Relaxed structures from a DFT study of an adatom of H on free-standing monolayer ZrNCl (β)

They can include metastable forms and reference structures, such as a clean host or a free molecule. Learned potentials proposed many of the starting structures, and made any amorphous part.

A slab (Cl54HN54Zr54, net moment 1 μB), relaxed in r2SCAN+rVV10:
163
Lattice="16.2167 9.3627 0 -16.2167 9.3627 0 0 0 22" pbc="T T F"
Cl -3.573 2.062 7.896
Cl -0.031 2.062 7.895
Cl 3.578 2.078 7.871
Cl -9.002 5.197 7.86
Cl -5.39 5.18 7.874
Cl -1.802 5.157 7.892
Cl 1.787 5.18 7.874
Cl 5.399 5.198 7.86
Cl 9.016 5.21 7.858
Cl -14.452 8.344 7.893
Cl -10.822 8.323 7.86
Cl -7.205 8.316 7.853
Cl -3.599 8.311 7.861
Cl -0.005 8.312 7.861
Cl 3.601 8.316 7.853
Cl 7.218 8.324 7.861
Cl 10.849 8.344 7.893
Cl 14.414 8.359 7.893
Cl -9.016 11.444 7.856
Cl -5.402 11.448 7.855
Cl 1.797 11.449 7.856
Cl 5.412 11.444 7.855
Cl 9.035 11.441 7.871
Cl -1.802 11.451 7.858
Cl -3.593 14.588 7.874
Cl -0.011 14.588 7.873
Cl 3.597 14.573 7.858
Zr 1.807 1.044 9.695
Zr -3.604 4.163 9.697
Zr -0.001 4.163 9.696
Zr 3.603 4.158 9.673
Zr 7.207 4.162 9.662
Zr -9.006 7.282 9.663
Zr -5.409 7.285 9.665
Zr -1.802 7.282 9.674
Zr 1.805 7.286 9.665
Zr 5.401 7.281 9.662
Zr 9.006 7.277 9.673
Zr -10.811 10.403 9.665
Zr -7.207 10.4 9.658
Zr -3.602 10.407 9.663
Zr -0.003 10.406 9.663
Zr 3.604 10.401 9.658
Zr 7.206 10.404 9.665
Zr 10.805 10.406 9.696
Zr 14.415 10.398 9.688
Zr -5.41 13.522 9.665
Zr -1.802 13.523 9.673
Zr 1.805 13.523 9.665
Zr 5.405 13.524 9.663
Zr 9.011 13.521 9.674
Zr -3.602 16.644 9.695
Zr -0.002 16.643 9.695
Zr 3.608 16.64 9.672
N -5.391 3.117 10.145
N 1.787 3.118 10.144
N 5.405 3.122 10.117
N -10.804 6.242 10.115
N -7.206 6.233 10.118
N -3.609 6.245 10.126
N 0.006 6.243 10.126
N 3.6 6.233 10.117
N 7.201 6.243 10.115
N -12.613 9.357 10.125
N -9.012 9.363 10.111
N -5.4 9.367 10.111
N -1.803 9.36 10.115
N 1.797 9.368 10.111
N 5.408 9.362 10.111
N 9.007 9.357 10.125
N -7.211 12.479 10.111
N -3.606 12.491 10.117
N 0.002 12.49 10.117
N 3.605 12.479 10.111
N 7.208 12.486 10.117
N -5.4 15.605 10.125
N -1.803 15.611 10.143
N 1.797 15.607 10.125
N -0.026 0.022 10.19
N -1.804 3.073 10.192
N 12.641 9.388 10.191
N -7.209 4.167 11.842
N 3.602 4.167 11.841
N -12.606 7.282 11.839
N -9.011 7.278 11.83
N -5.406 7.29 11.833
N -1.803 7.297 11.839
N 1.803 7.288 11.833
N 5.407 7.28 11.83
N 8.999 7.282 11.839
N -10.795 10.401 11.833
N -7.209 10.408 11.826
N -3.609 10.403 11.83
N 0.005 10.405 11.83
N 3.602 10.408 11.826
N 7.192 10.399 11.833
N -9.016 13.518 11.83
N -5.407 13.513 11.833
N -1.803 13.531 11.841
N 1.803 13.511 11.833
N 5.412 13.52 11.83
N -3.615 4.181 11.863
N 0.012 4.183 11.863
N -14.394 10.39 11.862
N 10.791 10.392 11.862
N -3.628 16.624 11.861
N 0.025 16.626 11.861
N -1.803 1.045 12.048
Zr 1.82 3.127 12.307
Zr -1.802 3.241 12.329
Zr -7.21 6.249 12.286
Zr 3.606 6.249 12.286
Zr 7.2 6.235 12.283
Zr -3.612 6.272 12.293
Zr 0.008 6.273 12.293
Zr 12.514 9.303 12.327
Zr -12.579 9.357 12.293
Zr -8.999 9.359 12.28
Zr -5.41 9.37 12.281
Zr -1.802 9.376 12.283
Zr 1.806 9.369 12.281
Zr 5.395 9.36 12.28
Zr 8.975 9.357 12.293
Zr -10.809 12.482 12.285
Zr -7.213 12.48 12.28
Zr -3.605 12.478 12.285
Zr 0 12.479 12.285
Zr 3.61 12.48 12.28
Zr 7.204 12.481 12.285
Zr 10.791 12.491 12.307
Zr -5.432 15.578 12.293
Zr -1.802 15.59 12.307
Zr 1.827 15.577 12.293
Zr 5.412 15.598 12.283
Zr 0.098 18.667 12.327
H -1.803 1.042 13.079
Cl -3.64 2.1 14.145
Cl 0.035 2.102 14.145
Cl -9.01 5.202 14.091
Cl -5.414 5.213 14.101
Cl -1.802 5.238 14.121
Cl 1.81 5.213 14.1
Cl 5.406 5.202 14.091
Cl -14.384 8.304 14.118
Cl -10.799 8.32 14.095
Cl -7.208 8.326 14.092
Cl -3.608 8.334 14.094
Cl 0.004 8.334 14.094
Cl 3.604 8.326 14.092
Cl 7.195 8.319 14.094
Cl 10.779 8.304 14.119
Cl -12.599 11.443 14.103
Cl -9.006 11.442 14.089
Cl -5.409 11.442 14.09
Cl -1.802 11.443 14.093
Cl 1.804 11.441 14.089
Cl 5.402 11.441 14.09
Cl 8.994 11.443 14.103
Cl -7.217 14.555 14.097
Cl -3.611 14.552 14.1
Cl 0.007 14.552 14.1
Cl 3.612 14.555 14.097
Cl -1.803 17.644 14.147

A slab (Cl54HN54Zr54, net moment 1 μB), relaxed in HSE06:
163
Lattice="16.2183 9.3637 0 -16.2183 9.3637 0 0 0 22" pbc="T T F"
Cl -3.57 2.061 7.913
Cl -0.034 2.061 7.913
Cl 3.577 2.078 7.886
Cl -9.003 5.198 7.875
Cl -5.39 5.179 7.889
Cl -1.802 5.155 7.907
Cl 1.786 5.179 7.89
Cl 5.399 5.198 7.874
Cl 9.017 5.211 7.872
Cl -14.456 8.346 7.909
Cl -10.824 8.324 7.874
Cl -7.205 8.317 7.868
Cl -3.599 8.312 7.876
Cl -0.005 8.312 7.875
Cl 3.601 8.317 7.867
Cl 7.219 8.324 7.875
Cl 10.852 8.346 7.908
Cl 14.416 8.363 7.91
Cl -9.017 11.445 7.87
Cl -5.402 11.45 7.87
Cl 5.413 11.445 7.87
Cl 9.037 11.442 7.886
Cl -1.802 11.452 7.872
Cl 1.798 11.45 7.87
Cl -3.592 14.591 7.889
Cl -0.012 14.59 7.888
Cl 3.597 14.575 7.872
Zr 1.808 1.044 9.708
Zr -3.604 4.164 9.709
Zr -0.001 4.163 9.709
Zr 3.603 4.159 9.686
Zr 7.207 4.162 9.674
Zr -9.006 7.282 9.674
Zr -5.409 7.286 9.677
Zr -1.802 7.283 9.686
Zr 1.805 7.287 9.677
Zr 5.402 7.282 9.674
Zr 9.007 7.278 9.685
Zr -10.812 10.404 9.677
Zr -7.208 10.401 9.67
Zr -3.602 10.408 9.674
Zr -0.003 10.407 9.674
Zr 3.604 10.402 9.67
Zr 7.207 10.405 9.677
Zr 10.806 10.407 9.708
Zr 14.417 10.399 9.705
Zr -5.41 13.524 9.676
Zr -1.802 13.524 9.685
Zr 1.806 13.524 9.677
Zr 5.406 13.525 9.674
Zr 9.012 13.522 9.686
Zr -3.603 16.645 9.708
Zr -0.002 16.644 9.708
Zr 3.609 16.642 9.684
N -5.39 3.117 10.15
N 1.787 3.119 10.149
N 5.406 3.122 10.121
N -10.805 6.242 10.119
N -7.206 6.233 10.122
N -3.609 6.247 10.13
N 0.007 6.244 10.13
N 3.6 6.233 10.121
N 7.202 6.244 10.118
N -12.614 9.358 10.129
N -9.012 9.364 10.115
N -5.4 9.368 10.115
N -1.803 9.362 10.119
N 1.797 9.37 10.115
N 5.409 9.362 10.115
N 9.007 9.358 10.129
N -7.212 12.48 10.115
N -3.606 12.493 10.121
N 0.003 12.491 10.121
N 3.605 12.48 10.115
N 7.209 12.488 10.121
N -5.401 15.606 10.129
N -1.803 15.613 10.148
N 1.798 15.609 10.129
N -0.025 0.022 10.196
N -1.804 3.073 10.197
N 12.641 9.389 10.196
N -7.209 4.167 11.837
N 3.602 4.167 11.836
N -12.606 7.283 11.834
N -9.011 7.278 11.825
N -5.406 7.291 11.828
N -1.803 7.299 11.835
N 1.803 7.289 11.828
N 5.408 7.28 11.825
N 9 7.282 11.834
N -10.796 10.402 11.828
N -7.209 10.409 11.821
N -3.609 10.404 11.825
N 0.006 10.406 11.825
N 3.603 10.409 11.821
N 7.193 10.4 11.828
N -9.017 13.519 11.825
N -5.407 13.514 11.828
N -1.803 13.533 11.836
N 1.804 13.512 11.828
N 5.413 13.521 11.825
N -3.614 4.182 11.86
N 0.011 4.184 11.859
N -14.395 10.389 11.858
N 10.792 10.392 11.859
N -3.629 16.625 11.857
N 0.027 16.628 11.857
N -1.803 1.045 12.043
Zr 1.821 3.128 12.295
Zr -1.802 3.243 12.318
Zr -7.21 6.25 12.273
Zr 3.607 6.25 12.273
Zr 7.2 6.235 12.27
Zr -3.613 6.273 12.281
Zr 0.008 6.274 12.28
Zr 12.514 9.303 12.316
Zr -12.579 9.358 12.281
Zr -9 9.36 12.267
Zr -5.411 9.371 12.268
Zr -1.802 9.377 12.27
Zr 1.806 9.37 12.268
Zr 5.395 9.361 12.267
Zr 8.976 9.358 12.281
Zr -10.81 12.483 12.272
Zr -7.214 12.481 12.267
Zr -3.605 12.479 12.273
Zr 0 12.48 12.273
Zr 3.61 12.481 12.267
Zr 7.205 12.482 12.273
Zr 10.792 12.493 12.296
Zr -5.432 15.579 12.28
Zr -1.801 15.592 12.295
Zr 1.828 15.578 12.281
Zr 5.413 15.6 12.27
Zr 0.099 18.668 12.316
H -1.803 1.043 13.073
Cl -3.638 2.1 14.131
Cl 0.032 2.101 14.13
Cl -9.011 5.202 14.075
Cl -5.414 5.214 14.085
Cl -1.802 5.239 14.107
Cl 1.81 5.214 14.084
Cl 5.407 5.202 14.075
Cl -14.385 8.305 14.103
Cl -10.8 8.321 14.079
Cl -7.209 8.327 14.076
Cl -3.608 8.335 14.078
Cl 0.004 8.335 14.079
Cl 3.604 8.327 14.076
Cl 7.196 8.32 14.078
Cl 10.781 8.304 14.104
Cl -12.6 11.445 14.087
Cl -9.007 11.443 14.073
Cl -5.409 11.442 14.074
Cl -1.802 11.445 14.078
Cl 1.805 11.442 14.073
Cl 5.402 11.443 14.074
Cl 8.996 11.445 14.088
Cl -7.217 14.556 14.081
Cl -3.611 14.553 14.084
Cl 0.007 14.554 14.085
Cl 3.612 14.556 14.081
Cl -1.803 17.649 14.133

A slab (Cl54HN54Zr54, charge +1), relaxed in HSE06:
163
Lattice="16.2183 9.3637 0 -16.2183 9.3637 0 0 0 22" pbc="T T F"
Cl -3.602 2.083 7.402
Cl 0.004 2.063 7.404
Cl -9 5.211 7.398
Cl -5.392 5.215 7.402
Cl -1.797 5.203 7.402
Cl 1.805 5.192 7.394
Cl 5.406 5.208 7.403
Cl 8.998 5.218 7.403
Cl -10.808 8.324 7.403
Cl -7.19 8.335 7.402
Cl -3.574 8.343 7.415
Cl 0.005 8.333 7.403
Cl 3.605 8.335 7.407
Cl 7.179 8.346 7.419
Cl 10.798 8.334 7.402
Cl 14.418 8.323 7.404
Cl -12.613 11.432 7.402
Cl -1.791 11.449 7.405
Cl 5.396 11.45 7.412
Cl -9.006 11.45 7.401
Cl -5.399 11.454 7.404
Cl 1.807 11.45 7.422
Cl 9.007 11.452 7.404
Cl -3.611 14.576 7.395
Cl 0.008 14.566 7.41
Cl 3.601 14.561 7.41
Cl 1.804 17.658 7.418
Zr 0 4.146 9.189
Zr 3.609 4.147 9.189
Zr -7.192 4.173 9.191
Zr -3.594 4.166 9.193
Zr 7.202 4.17 9.194
Zr 1.804 7.25 9.173
Zr -12.607 7.278 9.203
Zr -8.993 7.298 9.19
Zr -5.391 7.294 9.197
Zr -1.79 7.289 9.201
Zr 5.396 7.293 9.206
Zr 8.997 7.295 9.199
Zr 12.6 7.299 9.188
Zr -14.414 10.392 9.199
Zr -10.806 10.402 9.193
Zr -7.199 10.416 9.193
Zr -3.592 10.416 9.203
Zr 0.01 10.41 9.201
Zr 3.597 10.416 9.212
Zr 7.2 10.416 9.206
Zr 10.807 10.415 9.193
Zr 14.416 10.397 9.195
Zr -5.419 13.537 9.191
Zr -1.827 13.547 9.177
Zr 1.807 13.521 9.21
Zr 5.433 13.545 9.184
Zr 0.001 16.637 9.207
N -5.398 3.13 9.643
N -1.8 3.113 9.644
N 1.804 3.109 9.644
N -0.003 6.23 9.638
N 3.611 6.231 9.64
N -10.799 6.258 9.643
N -7.192 6.254 9.643
N -3.587 6.252 9.648
N 10.8 6.254 9.644
N 1.804 9.337 9.64
N -12.609 9.354 9.65
N -8.998 9.373 9.643
N -5.389 9.378 9.649
N 12.608 9.372 9.644
N -10.809 12.481 9.643
N -7.213 12.496 9.644
N -3.612 12.495 9.642
N -0.02 12.501 9.641
N 7.222 12.493 9.644
N -1.813 15.623 9.642
N 7.193 6.256 9.651
N -1.763 9.388 9.669
N 5.368 9.392 9.677
N 8.998 9.377 9.65
N 3.626 12.503 9.655
N 1.808 15.57 9.674
N 0.001 18.709 9.655
N -7.195 4.174 11.344
N -3.594 4.168 11.345
N 0.002 4.15 11.343
N 3.606 4.151 11.344
N 7.203 4.171 11.347
N 1.804 7.241 11.328
N -8.994 7.295 11.343
N -5.39 7.295 11.348
N 12.602 7.294 11.343
N -10.808 10.401 11.345
N -7.197 10.414 11.346
N 10.807 10.413 11.346
N 14.419 10.397 11.348
N -5.413 13.537 11.345
N 5.439 13.55 11.339
N -1.829 13.553 11.336
N -1.787 7.298 11.353
N 5.391 7.302 11.359
N 8.999 7.294 11.35
N -14.415 10.392 11.351
N -3.582 10.415 11.355
N 0.063 10.44 11.402
N 3.539 10.444 11.416
N 7.193 10.413 11.357
N 1.8 13.465 11.415
N 0.005 16.622 11.366
N 3.605 16.637 11.355
Zr 1.8 9.29 11.743
Zr -0.057 12.516 11.741
Zr -5.396 3.13 11.795
Zr -1.801 3.115 11.795
Zr 1.804 3.11 11.794
Zr -3.594 6.248 11.797
Zr -0.003 6.219 11.792
Zr 3.609 6.219 11.793
Zr -10.786 6.265 11.794
Zr -7.192 6.255 11.795
Zr 7.2 6.25 11.8
Zr 10.799 6.254 11.794
Zr -12.608 9.362 11.798
Zr -8.998 9.374 11.795
Zr -5.396 9.374 11.797
Zr -1.788 9.371 11.814
Zr 5.395 9.376 11.819
Zr 9.005 9.374 11.799
Zr 12.607 9.374 11.796
Zr -10.809 12.481 11.795
Zr -7.213 12.494 11.795
Zr -3.624 12.499 11.794
Zr 3.662 12.523 11.769
Zr 7.233 12.499 11.796
Zr -1.829 15.629 11.789
Zr 1.812 15.601 11.815
Zr 0 18.721 11.802
Cl -3.602 2.084 13.59
Cl 0.002 2.073 13.59
Cl -8.997 5.214 13.59
Cl -5.394 5.212 13.589
Cl -1.792 5.205 13.589
Cl 1.803 5.197 13.588
Cl 5.399 5.207 13.591
Cl 9.005 5.212 13.59
Cl -10.802 8.325 13.59
Cl -7.195 8.334 13.589
Cl -3.583 8.337 13.595
Cl 0.032 8.337 13.592
Cl 3.566 8.349 13.603
Cl 7.192 8.337 13.597
Cl 10.806 8.332 13.59
Cl -12.612 11.439 13.59
Cl -9.006 11.45 13.589
Cl -5.398 11.457 13.59
Cl -1.774 11.469 13.596
Cl 5.406 11.47 13.598
Cl 9.011 11.456 13.591
Cl 0.021 14.52 13.645
Cl -3.606 14.575 13.59
Cl 3.626 14.566 13.602
Cl -1.805 17.679 13.593
Cl 1.806 17.671 13.598
Cl 1.916 11.577 14.395
H 1.315 12.707 14.606

A slab (Cl54HN54Zr54, charge +1), relaxed in HSE06:
163
Lattice="16.2183 9.3637 0 -16.2183 9.3637 0 0 0 22" pbc="T T F"
Cl -3.598 2.081 7.413
Cl 0.002 2.083 7.432
Cl 3.593 2.081 7.42
Cl -9.029 5.215 7.415
Cl -5.418 5.21 7.404
Cl -1.796 5.197 7.418
Cl 1.796 5.191 7.422
Cl 5.413 5.207 7.408
Cl 9.024 5.213 7.412
Cl -14.418 8.331 7.42
Cl -10.842 8.34 7.428
Cl -7.223 8.331 7.413
Cl -3.604 8.321 7.414
Cl 0 8.287 7.429
Cl 3.603 8.318 7.415
Cl 7.221 8.33 7.412
Cl 10.839 8.34 7.425
Cl 14.421 8.331 7.415
Cl -9.012 11.448 7.413
Cl -5.404 11.445 7.411
Cl -1.8 11.427 7.414
Cl 1.8 11.427 7.413
Cl 5.404 11.446 7.412
Cl 9.008 11.449 7.412
Cl -3.598 14.568 7.414
Cl 0.001 14.555 7.405
Cl 3.6 14.568 7.414
Zr -1.798 1.047 9.211
Zr 1.796 1.048 9.22
Zr 0.001 4.15 9.222
Zr -3.636 4.181 9.183
Zr 3.629 4.176 9.194
Zr 7.224 4.17 9.2
Zr -12.627 7.289 9.217
Zr -9.025 7.292 9.21
Zr -5.421 7.295 9.2
Zr -1.803 7.269 9.216
Zr 1.803 7.27 9.217
Zr 5.419 7.292 9.201
Zr 9.023 7.291 9.207
Zr 12.625 7.288 9.213
Zr -10.818 10.413 9.213
Zr -7.212 10.411 9.203
Zr -3.605 10.396 9.204
Zr -0.001 10.387 9.209
Zr 3.606 10.395 9.204
Zr 7.212 10.411 9.203
Zr 10.818 10.412 9.211
Zr -5.397 13.528 9.203
Zr -1.803 13.509 9.201
Zr 1.804 13.505 9.198
Zr 5.395 13.529 9.205
Zr 8.992 13.533 9.2
Zr 0.001 16.614 9.187
N 10.795 12.489 9.649
N -1.829 3.136 9.651
N 1.823 3.131 9.665
N 0.001 6.196 9.687
N -10.833 6.254 9.665
N -7.223 6.251 9.654
N -3.615 6.255 9.651
N 3.613 6.251 9.655
N 7.221 6.251 9.654
N 10.828 6.251 9.659
N -1.803 9.344 9.662
N 1.803 9.347 9.661
N -12.648 9.387 9.684
N -9.021 9.373 9.66
N -5.413 9.369 9.653
N 5.413 9.367 9.654
N 9.021 9.374 9.658
N 12.649 9.386 9.679
N -10.797 12.489 9.653
N -7.199 12.491 9.653
N -3.602 12.476 9.654
N -0.001 12.469 9.654
N 3.603 12.475 9.654
N 7.197 12.491 9.654
N -1.803 15.595 9.652
N 1.806 15.589 9.652
N -0.002 18.703 9.651
N -3.644 4.184 11.338
N 3.636 4.178 11.349
N 0.006 16.61 11.346
N -1.745 1.077 11.412
N 1.744 1.069 11.425
N -0.003 4.086 11.426
N -7.222 4.17 11.354
N 7.222 4.17 11.353
N -12.638 7.301 11.376
N -9.025 7.29 11.361
N -5.419 7.29 11.354
N -1.798 7.261 11.37
N 1.797 7.266 11.367
N 5.418 7.289 11.355
N 9.023 7.291 11.358
N 12.63 7.297 11.365
N -10.825 10.41 11.365
N -7.213 10.41 11.356
N -3.603 10.396 11.357
N -0.001 10.389 11.36
N 3.604 10.396 11.356
N 7.214 10.41 11.356
N 10.828 10.41 11.363
N -5.397 13.531 11.356
N -1.8 13.514 11.355
N 1.801 13.51 11.353
N 5.396 13.532 11.358
Zr -0.007 18.663 11.749
Zr -1.871 3.156 11.753
Zr 1.859 3.152 11.78
Zr -10.823 6.247 11.812
Zr 0.001 6.227 11.83
Zr 10.821 6.247 11.807
Zr -7.222 6.25 11.805
Zr -3.627 6.259 11.804
Zr 3.623 6.257 11.806
Zr 7.222 6.251 11.805
Zr -12.618 9.375 11.825
Zr -9.013 9.371 11.808
Zr -5.413 9.369 11.805
Zr -1.804 9.353 11.81
Zr 1.804 9.355 11.809
Zr 5.414 9.368 11.805
Zr 9.015 9.37 11.807
Zr 12.623 9.372 11.824
Zr -10.785 12.496 11.804
Zr -7.198 12.491 11.805
Zr -3.604 12.476 11.805
Zr -0.002 12.468 11.805
Zr 3.604 12.474 11.806
Zr 7.198 12.49 11.805
Zr 10.786 12.495 11.802
Zr -1.805 15.583 11.804
Zr 1.803 15.572 11.8
Cl -3.582 2.102 13.602
Cl 3.612 2.1 13.612
Cl -9.021 5.208 13.601
Cl -5.415 5.206 13.599
Cl -1.804 5.157 13.614
Cl 1.819 5.189 13.608
Cl 5.418 5.208 13.6
Cl 9.021 5.209 13.599
Cl -10.829 8.335 13.608
Cl -7.217 8.329 13.6
Cl -3.609 8.316 13.602
Cl -0.001 8.303 13.608
Cl 3.609 8.319 13.601
Cl 7.218 8.329 13.599
Cl 10.83 8.335 13.605
Cl -5.405 11.446 13.599
Cl -1.801 11.436 13.6
Cl 1.801 11.435 13.6
Cl 5.405 11.446 13.6
Cl -9.009 11.453 13.6
Cl 9.013 11.452 13.6
Cl -3.594 14.568 13.6
Cl 0.002 14.56 13.6
Cl 3.591 14.568 13.603
Cl -1.772 17.7 13.606
Cl -14.451 8.366 13.656
Cl 0.17 2.115 14.391
H 0.83 1.018 14.596

A slab (Cl54HN54Zr54, net moment 1 μB), relaxed in HSE06:
163
Lattice="16.2183 9.3637 0 -16.2183 9.3637 0 0 0 22" pbc="T T F"
Cl -3.604 2.081 6.202
Cl 0 2.081 6.202
Cl 3.604 2.081 6.202
Cl -9.01 5.202 6.202
Cl -5.406 5.202 6.202
Cl -1.802 5.202 6.202
Cl 1.802 5.203 6.202
Cl 5.406 5.203 6.202
Cl 9.01 5.202 6.202
Cl -14.416 8.324 6.202
Cl -10.812 8.324 6.202
Cl -7.208 8.324 6.202
Cl -3.604 8.324 6.202
Cl 0 8.324 6.202
Cl 3.604 8.324 6.202
Cl 7.208 8.324 6.202
Cl 10.812 8.324 6.202
Cl 14.416 8.324 6.202
Cl -9.01 11.445 6.202
Cl -5.406 11.445 6.202
Cl -1.802 11.445 6.202
Cl 1.802 11.445 6.202
Cl 5.406 11.445 6.202
Cl 9.01 11.445 6.202
Cl -3.604 14.566 6.202
Cl 0 14.566 6.202
Cl 3.604 14.566 6.202
Zr -1.802 1.041 8.002
Zr 1.802 1.041 8.002
Zr -7.208 4.162 8.002
Zr -3.604 4.162 8.002
Zr 0 4.162 8.002
Zr 3.604 4.162 8.002
Zr 7.208 4.162 8.002
Zr -12.614 7.283 8.002
Zr -9.01 7.283 8.002
Zr -5.406 7.283 8.002
Zr -1.802 7.283 8.002
Zr 1.802 7.283 8.002
Zr 5.406 7.283 8.002
Zr 9.01 7.283 8.002
Zr 12.614 7.283 8.002
Zr -10.812 10.404 8.002
Zr -7.208 10.404 8.002
Zr -3.604 10.405 8.002
Zr 0 10.405 8.002
Zr 3.604 10.405 8.002
Zr 7.208 10.404 8.002
Zr 10.812 10.404 8.002
Zr -5.406 13.526 8.002
Zr -1.802 13.526 8.002
Zr 1.802 13.526 8.002
Zr 5.406 13.526 8.002
Zr 0 16.647 8.002
N 0 0 8.449
N -5.406 3.122 8.449
N -1.802 3.122 8.449
N 1.802 3.122 8.449
N 5.406 3.122 8.449
N -10.812 6.243 8.449
N -7.208 6.243 8.449
N -3.604 6.243 8.449
N 0 6.243 8.449
N 3.604 6.243 8.449
N 7.208 6.243 8.449
N 10.812 6.243 8.449
N -12.614 9.364 8.449
N -9.01 9.364 8.449
N -5.406 9.364 8.449
N -1.802 9.364 8.449
N 1.802 9.364 8.449
N 5.406 9.364 8.449
N 9.01 9.364 8.449
N 12.614 9.364 8.449
N -7.208 12.485 8.449
N -3.604 12.485 8.449
N 0 12.485 8.449
N 3.604 12.485 8.449
N 7.208 12.485 8.449
N -1.802 15.607 8.449
N 1.802 15.607 8.449
N -1.802 1.041 10.153
N 1.802 1.041 10.153
N -7.208 4.162 10.153
N -3.604 4.162 10.153
N 0 4.162 10.153
N 3.604 4.162 10.153
N 7.208 4.162 10.153
N -12.614 7.283 10.153
N -9.01 7.283 10.153
N -5.406 7.283 10.153
N -1.802 7.283 10.153
N 1.802 7.283 10.153
N 5.406 7.283 10.153
N 9.01 7.283 10.153
N 12.614 7.283 10.153
N -10.812 10.404 10.153
N -7.208 10.404 10.153
N -3.604 10.405 10.153
N 0 10.405 10.153
N 3.604 10.405 10.153
N 7.208 10.404 10.153
N 10.812 10.404 10.153
N -5.406 13.526 10.153
N -1.802 13.526 10.153
N 1.802 13.526 10.153
N 5.406 13.526 10.153
N 0 16.647 10.153
Zr 0 0 10.6
Zr -5.406 3.122 10.6
Zr -1.802 3.122 10.6
Zr 1.802 3.122 10.6
Zr 5.406 3.122 10.6
Zr -10.812 6.243 10.6
Zr -7.208 6.243 10.6
Zr -3.604 6.243 10.6
Zr 0 6.243 10.6
Zr 3.604 6.243 10.6
Zr 7.208 6.243 10.6
Zr 10.812 6.243 10.6
Zr -12.614 9.364 10.6
Zr -9.01 9.364 10.6
Zr -5.406 9.364 10.6
Zr -1.802 9.364 10.6
Zr 1.802 9.364 10.6
Zr 5.406 9.364 10.6
Zr 9.01 9.364 10.6
Zr 12.614 9.364 10.6
Zr -7.208 12.485 10.6
Zr -3.604 12.485 10.6
Zr 0 12.485 10.6
Zr 3.604 12.485 10.6
Zr 7.208 12.485 10.6
Zr -1.802 15.607 10.6
Zr 1.802 15.607 10.6
Cl -3.604 2.081 12.4
Cl 0 2.082 12.4
Cl 3.604 2.081 12.4
Cl -9.01 5.202 12.4
Cl -5.406 5.203 12.4
Cl -1.802 5.203 12.4
Cl 1.802 5.203 12.4
Cl 5.406 5.203 12.4
Cl 9.01 5.202 12.4
Cl -14.416 8.323 12.4
Cl -10.812 8.324 12.4
Cl -7.208 8.324 12.4
Cl -3.604 8.324 12.4
Cl 0 8.324 12.4
Cl 3.604 8.324 12.4
Cl 7.208 8.324 12.4
Cl 10.812 8.324 12.4
Cl 14.416 8.323 12.4
Cl -9.01 11.445 12.4
Cl -5.406 11.445 12.4
Cl -1.802 11.445 12.4
Cl 1.802 11.445 12.4
Cl 5.406 11.445 12.4
Cl 9.01 11.445 12.4
Cl -3.604 14.566 12.4
Cl 0 14.566 12.4
Cl 3.604 14.566 12.4
H 0.045 18.664 15.798
